Calculated properties

r2SCAN+rVV10 gives Ba2As [Cmce, no. 64] a calculated energy band gap of 0.00 eV.